DFT results

Formula  Theory  Shortest C–Ru bond length between adsorbate and surface [angstrom]  Maximum C-C bond length within the adsorbate [angstrom]  Intra-adsorbate C–H bond length [angstrom]
CCHCHCHC adsorbed on the Ru(0001) surface  rev-vdW-DF2  1.99  1.43  1.09